First-principles data

We ran LAK on r²SCAN geometries on an O atom (bonded to 1 In and 3 Zn; 3.43 Å from the defect) (the higher in coupling of 2 such) at an O vacancy holding one H (charge -1; as H on metal; the missing O was bonded to 1 In and 2 Zn; nearest metals Zn at 1.7 Å, In at 1.9 Å, Zn at 2.0 Å, Zn at 3.1 Å and Zn at 3.4 Å) in non-crystalline In-Zn oxide of metal composition In:Zn = 1:1 (remark: such values missed their lab check; a learned potential made the glass; it may ionize in a larger cell; metals trap two of the electrons, and in HSE06 such forms are almost never as stable as charge +1) and found that its nuclear quadrupole coupling constant C_Q of ¹⁷O is 1.75 MHz.
We ran HSE06 + one-dimensional multiphonon theory on a defect pair of Ga replacing Zn and an O vacancy (Ga_Zn–V_O) in zinc oxide (overall spin moment 1 μB when the defect charge is +2, 0 μB when it is +1) (remark: one charge is never the lowest (negative U); the pair isn't bound at some charges; such values missed their lab check badly, and real capture can be far faster) and found that its direct MPE hole capture cross section at 300 K (initial charge +1) is 1.9e-19 cm², its direct MPE hole capture cross section at 150 K (initial charge +1) is 2.4e-20 cm², its direct MPE hole capture cross section at 450 K (initial charge +1) is 4.7e-19 cm², its Cp (300 K, direct multiphonon capture, defect charge q = +1 before capture) is 1.7e-12 cm³/s and its activation energy of the hole capture cross section near 300 K for charge state +1 is 0.06 eV.
When a defect pair of Mg replacing Si and Ti replacing Si (Mg_Si–Ti_Si) in beta-silicon nitride (charge -1, spin 1/2, about C1 symmetry, nucleus: N with 3 Si at 1.74 to 1.76 Å, 2.86 Å from the atom with the most spin) is calculated with HSE, the ¹⁴N Fermi contact hyperfine constant is 5.25 MHz, the ¹⁴N anisotropic hyperfine constant b (A∥ = a + 2b) is 4.39 MHz, the e²Qq/h (¹⁴N) is -1.60 MHz, the asymmetry of the EFG tensor is 0.07, the integrated spin magnetization in the atom's Voronoi volume is 0.075 electrons and the s-projected spin magnetization within the atom's PAW sphere is 0.003 electrons.
We ran r²SCAN on r²SCAN+rVV10 geometries on a surface Al atom (bonded to 3 N and F; 1.8 Å below the adsorbate-free surface's top heavy atom; one of 2 alike) beside intact adsorbed H2S on (0001)-oriented AlN with three-quarters of a monolayer of fluorine atoms, referenced to the topmost aluminum layer (adsorbate coverage of 1.00 per nm²) (remark: the slab has an unscreened polarization field; a bond of the surface opens) and found that its Q_Bader of Al (ground state) is 2.42 e, its net Bader charge of the core-ionized aluminum atom, core-hole charge included is 2.68 e and its max–min spread in initial-state Al 2p3/2 chemical shifts among like atoms is 0.14 eV.
We ran harmonic transition-state theory on r²SCAN+rVV10//rev-vdW-DF2 on the reaction Ru(acac)2(CO)2* → Ru(acac)2(CO)* + CO* on Ru(10-15) precovered with 5.9 CO per nm² (1.69 nm² cell, acac: acetylacetonate) (remark: the same calculation in rev-vdW-DF2 missed its lab check on clean surfaces' barriers; may be too fast, as any rise to the separated fragments isn't counted) and found that its log10(k1/s⁻¹), forward step, T = 200 °C is 12.6, its log10(k1/s⁻¹), forward step, T = 300 °C is 12.7 and its log10(k1/s⁻¹), forward step, T = 400 °C is 12.7.
We ran rev-vdW-DF2 on the reaction Mo(CH2CHCH2)Cp(CO)2* → MoCp(CO)2* + CH2CHCH2* on Mo(321) (remark: this method missed its lab check; an adsorbate's ring lies on the surface, and has nearly left its metal; DFT didn't follow the whole path) and found that its activation energy (Ea) relative to the adsorbed reactant state is 0.64 eV.
We ran GGA-PBEsol on the band of the symmetric Si-O stretch of O bonded to Ga and Si (mixed with the bend of OH bonded to Ga and In; Ga-O stretch of O bonded to Ga and Si; one mode per cell) at the reacting site after the step O-H* + O-SiH3* → (O)2SiH2* + H2 (earlier: SiH3(NiPr2) binds at O-H and loses NiPr2 as HNiPr2) on amorphous InGaZnO4 slab bearing 6.9 OH per square nanometer of surface (1.2 nm² surface cell) (remark: not checked against measurements; one small patch, and a learned potential made the glass; the product may have lower forms; rough, from few k-points) and found that its infrared intensity per cell, sum of the two in-plane polarizations is 280 km/mol.
We ran optB88-vdW//rev-vdW-DF2 on the reaction Pt(CH3)3(Cp)* → Pt(CH2)(CH3)2(Cp)* + H* on Si-terminated PtSi(011) (axes b < a < c) precovered with 2.5 H per nm² (supercell area of 1.58 nm²) (remark: the same calculation in rev-vdW-DF2 missed its lab check on clean surfaces' barriers) and found that its activation energy (Ea) relative to the adsorbed reactant state is 0.99 eV and its ΔETS relative to the clean surface (gas-phase reference for both) is -0.18 eV.
We ran GGA-PBEsol on an isolated Ni adatom on Os(0001) (remark: the same calculation in r2SCAN+rVV10 missed its lab check on metal adatoms) and found that its adatom binding energy relative to the free atom (negative = bound) is -5.102 eV.
When AlCl2* + CuCl* -> AlCl3* + Cu* on Al/Cu-terminated η2 CuAl (001) (lattice parameters b < c < a) is calculated with optB88-vdW//rev-vdW-DF2 (remark: this method puts whole depositions too far uphill), the surface reaction energy ΔE, each adsorbate in its own cell is 0.02 eV.
When the (111) surface of boron nitride (F-43m, cubic) (asymmetric B/N-terminated (1×1) slab, 18.8 Å thick, cut across a 1.56 Å interlayer gap and relaxed) is calculated with r²SCAN (remark: may depend on the slab's thickness; the slab has begun to turn into another phase), the E_vac − EF (on the side cut with B outermost) is 3.7 eV and the E_vac − EF (on the side cut with N outermost) is 5.6 eV.
When V_O near the Al2O3/InAs(001) interface (In-terminated InAs) (1.8 Å into the amorphous Al2O3 from interface 2, the lower cation-terminated (001) face of InAs against Al2O3, at a site bonded to 3 Al) is calculated with HSE (remark: one site in one model; shallow levels aren't counted; the defect moves or rebonds away from this site; a lower structure may be missing), the stable charge from the valence band maximum to the conduction band minimum of InAs is 2 e.
When the reaction CH2NCH2* → CH2NCH* + H* on Pt(111) is calculated with harmonic transition-state theory on RPBE//rev-vdW-DF2, the log10(k1/s⁻¹), forward step, T = 200 °C is 6.5, the log10(k1/s⁻¹), forward step, T = 300 °C is 7.7, the log10(k1/s⁻¹), forward step, T = 400 °C is 8.6 and the log10 kb (s⁻¹ per site, unit coverages) at 300 °C is 5.3.
When Ru at an interstitial site (Ru_i) in rhombohedral bismuth telluride (R-3m, rhombohedral) is calculated with G0W0@r²SCAN + r²SCAN+rVV10 relaxation energies (remark: a lower state may be missing; spin-orbit coupling matters here, and is left out; less sure for a partly filled d or f shell; a charge may not be stable; not converged with the cell's size; not checked against measurements), the double donor level (2+/+) above Ev is 0.61 eV.
When a vertically stacked bilayer of PtSSe over SnS2 (PtSSe ordered S-Pt-Se from below) in AbC AbC stacking (stacking order: bottom → top, anions: uppercase, in-plane lattices: strained to match) is calculated with HSE06-D3(BJ) on r²SCAN+rVV10 geometries (remark: not checked against measurements), the electrostatic potential difference (vacuum above minus vacuum below) is 628.6 mV.
We ran r²SCAN on a defect pair of F replacing O and H at an interstitial site (F_O–H_i) in alpha-quartz germanium dioxide (charge 0, C1 symmetry, atom: the defect's F, with 1 Ge and 1 H as neighbours) and found that its on-site IFC along the stiffest principal axis (rest of the lattice fixed) is 25.7 eV/Å², its on-site IFC (intermediate axis, other atoms fixed) is 5.15 eV/Å² and its minimum principal value of the onsite force-constant tensor Φii (all other atoms clamped) is 1.88 eV/Å².